Computed values

DFT (LDA) gives Sc2CO (space group R-3m) (+1.6% biaxial strain in the (0001) plane, other dimensions held) a N(E) within ~0.2 eV of EF of 0.071 states/eV per atom.

DFT-PBE predicts that GeSi3TaTi (space group C2, no. 5) has a N(E) within ~0.2 eV of EF of 0.271 states/eV per atom.